Simulation summary

Q: What does DFT-r2SCAN give for Sr3Rh2O7 (No. 60)?
A: The E_f is -2.07 eV/atom.

Q: What does DFT-r2SCAN give for Sc2AgIn (No. 225)?
A: The E_f is -0.43 eV/atom.

Q: What does DFT-r2SCAN give for ordered Hf0.5Zr0.5O2 (No. 65)?
A: The E_f is -3.74 eV/atom.

Task: estimate the BEEF-vdW result for Zr2Ge (No. 140).
Answer: E_f -0.72 eV/atom

Q: What does r2SCAN+rVV10 give for LaMg3Sb3 (No. 148)?
A: The E_f is -0.79 eV/atom.

Task: estimate the r2SCAN+rVV10 result for NaLiS (P4/nmm).
Answer: E_f -1.41 eV/atom

Q: What does r2SCAN+rVV10 give for NaTiO(AsO4) (No. 14)?
A: The E_f is -2.36 eV/atom.

Task: estimate the r2SCANh result for BiCuTe2 (P3m1).
Answer: E_f -0.19 eV/atom
When BiCuTe2 (phase not stated) is measured, the formation enthalpy is -61.3 kJ/mol (298 K, EMF).